1. Sn₆InLa (P4/mmm): r2SCAN calculated bandgap 0.0 eV